DFT results

* three-reactant thermal ALD of rhodium on the Rh(111) facet, with a [RhCl(CO)$_2$]2 dose, then a HI dose, then a H$_2$ dose, doses: 10 Pa for 2 s then 100 Pa for 10 s then 100 Pa for 10 s, with 5 s purges: a mean-field microkinetic model on RPBE//rev-vdW-DF2 (worse than guessing on published processes) (remark: this model missed its lab check; the model has no sink for the precursor's carbon, so any that stays limits growth; no sign that the precursor is stable) highest temperature of the ALD window (scanned from 50 to 400 °C) 175 °C